Calculated properties

Zr6Mn7 (C2/m) was studied in r2SCAN, where its crystal density equals 6.62 g/cm³, its decomposition energy ΔEd (compound minus competing phases) equals 36 meV atom⁻¹, its crystal binding energy relative to isolated atoms equals 4.47 eV per atom and its DOS at the Fermi level equals 0.95 per eV per atom. Y2Fe2C (R-3m) was studied in r2SCAN, where its E_f equals 0.08 eV per atom. Within r2SCAN+U, LiMn2FeO4 (Ama2) is found to have an E_f of -1.92 eV per atom. Ta3B (Pmmn) was studied in r2SCAN, where its atomic volume equals 14.7 Å³ per atom. La2AlWN5 (C2/m) was studied in r2SCAN, where its E_f equals -1.33 eV per atom. Within r2SCAN, FeCoIrPt (P4mm) is found to have a maximum atomic magnetic moment μ_max of 3.22 μB, a spontaneous magnetization of 0.00 T, a Fermi-level spin polarization magnitude of 0.00 % and an energy of the lowest non-ferromagnetic order relative to the ferromagnetic state of -59 meV per magnetic atom. Within r2SCAN, Np3Si (I4/mmm) is found to have an atomic volume of 21.2 Å³ per atom. Within r2SCAN+rVV10, HfSbSiSe6 (P-31m) is found to have a theoretical energy band gap of 0.00 eV. Within r2SCAN, V3Mn4Ga (R3) is found to have a B0 of 87 GPa. rock-salt ZnO (Fm-3m) was studied in HSE06, where its theoretical energy band gap equals 2.73 eV. When ZnO (P63mc) is measured, the band gap is 3.2 eV (bulk). BaBiS2F (Aem2) was studied in r2SCAN+rVV10, where its magnetization M equals 0.00 μ_B/atom. CuPd2F6 (P-1) was studied in r2SCAN, where its maximum atomic magnetic moment μ_max equals 1.34 μB, its spontaneous magnetization equals 0.00 T and its energy of the lowest non-ferromagnetic order relative to the ferromagnetic state equals -89 meV per magnetic atom. Within r2SCAN, K2NiO3 (C2/c) is found to have a magnetization M of 0.00 μ_B/atom. Within r2SCAN, Mo3GaC2 (P6_3/mmc) (no spin) is found to have a theoretical energy band gap of 0.00 eV. orthorhombic SrTcO3 was studied in HSE06, where its theoretical energy band gap equals 2.69 eV. Within r2SCAN, Zr2SnO2 (I4/mmm) is found to have a B0 of 141 GPa. Mo12Mn12C5 (F-43m) (double counting: fixed, bands: r2scan, kelvin: 600) was studied in r2SCAN+DMFT at 600 K with a fixed double counting, where its proportion of states on the magnetic ions at the poorer edge of the DMFT band gap, defined as 0 if the gap is absent or set by a broad band equals 0.00 %. Within r2SCAN+rVV10, Ta3Bi (Pm-3n) is found to have an E_f of 0.16 eV per atom. Within r2SCAN+rVV10, HfRu2Te6 (Pnnm) is found to have a crystal density of 8.48 g/cm³, a decomposition energy ΔEd (compound minus competing phases) of 194 meV atom⁻¹, a crystal binding energy relative to isolated atoms of 4.31 eV per atom and a DOS at the Fermi level of 0.40 per eV per atom. Mn4AlSnGe (P4/nmm) was studied in r2SCAN, where its E_f equals -0.12 eV per atom. MnAlSi (I4mm) was studied in r2SCAN, where its crystal density equals 5.08 g/cm³, its decomposition energy ΔEd (compound minus competing phases) equals 37 meV atom⁻¹, its crystal binding energy relative to isolated atoms equals 4.11 eV per atom and its DOS at the Fermi level equals 0.11 per eV per atom. Within r2SCAN, IrCu2Ag (P4mm) is found to have an E_f of 0.03 eV per atom. CaRuO4 (Pbcn) was studied in r2SCAN, where its crystal density equals 4.32 g/cm³ and its crystal binding energy relative to isolated atoms equals 5.11 eV per atom. Within r2SCAN, NbSiO4 (Pnma) is found to have a crystal density of 4.43 g/cm³, a decomposition energy ΔEd (compound minus competing phases) of 82 meV atom⁻¹ and a crystal binding energy relative to isolated atoms of 6.57 eV per atom. PtHg (P6/mmm) was studied in r2SCAN, where its decomposition energy ΔEd (compound minus competing phases) equals -22 meV atom⁻¹ and its DOS at the Fermi level equals 0.55 per eV per atom. TiNb2O4 (Amm2) was studied in r2SCAN+U, where its maximum atomic magnetic moment μ_max equals 0.63 μB, its spontaneous magnetization equals 0.00 T, its Fermi-level spin polarization magnitude equals 0.00 % and its energy of the lowest non-ferromagnetic order relative to the ferromagnetic state equals -38 meV per magnetic atom. Within r2SCAN, Ca2TaVO6 (P21/c) is found to have a B0 of 181 GPa. Within HSE06, Ba5Ir2O10 (C222_1) is found to have a theoretical energy band gap of 1.33 eV. MnAuGe (F-43m) was studied in r2SCAN, where its E_f equals -0.15 eV per atom. The (011) surface of Mo3B (Cmcm) was studied in r2SCAN, where its γ_surf equals 3.03 J/m2. ZnSnN2 (Pmc2_1) was studied in r2SCAN, where its atomic volume equals 13.4 Å³ per atom. Mn3Si (Pm-3m) was studied in r2SCAN, where its crystal density equals 6.51 g/cm³, its crystal binding energy relative to isolated atoms equals 3.82 eV per atom and its DOS at the Fermi level equals 0.451 per eV per atom. Experimentally, Mn3Si (low temperature form, Fm-3m) has a density of 6.71 g/cm³ (pycnometry).